* gaseous MoHF3: ωB97M-V//PBE0-D3(BJ) ground-state spin multiplicity, M = 2S + 1 3
* CH<sub>3</sub>C(CH)NH<sub>2</sub>* dissociation to CH<sub>3</sub>C(C)NH<sub>2</sub>* + H* at the (0001) surface of cobalt: r2SCAN+rVV10//rev-vdW-DF2 (remark: the same calculation in rev-vdW-DF2 missed its lab check) transition-state energy relative to the adsorbed reactant 0.67 eV
* W(110) (clean surface), surface W atom (bonded to 2 H and 10 W, and to S of the adsorbate; 0.1 Å above the adsorbate-free surface's top heavy atom) beside reacted H2S (split into S (on W) and 2 × H (on W)), adsorption density 0.88 nm⁻²: PBEsol ΔSCF on r2SCAN+rVV10 geometries (remark: its lab check passed, but had no case like this; other products may be lower) W 4f7/2 core-electron binding energy (CEBE) from E<sub>F</sub> on a scale anchored to one measured line 31.47 eV, W 4f7/2 CLS relative to the substrate component 0.08 eV
* initially clean anatase TiO<sub>2</sub>(101) after substitution of 1.7 O atoms per nm², each by 2 F, surface area of 1.16 nm² per cell: RPBE//r2SCAN+rVV10 vacuum potential energy step change from the unmodified surface, relative to the deep-slab potential 0.71 eV